Simulation summary

1. KAlS2 (C2): DFT (r2SCAN) theoretical largest spacing between adjacent energy levels near the Fermi level 3.890 eV, theoretical highest occupied to lowest unoccupied eigenvalue gap 3.890 eV
2. O6 Sn1 Sr2 Zr1 (P2_1/c), indium atom occupying a tin lattice site, 1 in 4: hybrid DFT (HSE06) theoretical largest spacing between adjacent energy levels near the Fermi level 5.229 eV, theoretical highest occupied to lowest unoccupied eigenvalue gap 0.000 eV, total magnetization of the cell 1 μB, maximum atom-resolved spin moment 0.149 μB
3. Ga1 In7 Se8, sheet: sX-LDA theoretical largest spacing between adjacent energy levels near the Fermi level 1.959 eV, theoretical highest occupied to lowest unoccupied eigenvalue gap 1.959 eV
4. tetragonal PTO: HSEsol theoretical largest spacing between adjacent energy levels near the Fermi level 2.909 eV, theoretical highest occupied to lowest unoccupied eigenvalue gap 2.909 eV